Simulation summary

We ran PBEsol+D3(BJ) on Ag₇AuGa₂Sb (space group Cm) (remark: doubtful: it includes the strain energy of another functional's geometry) and found that its formation energy referenced to the C2/m phases of Au₈Ga₂Sb and Ag₈Ga₂Sb is -20.71 meV per atom.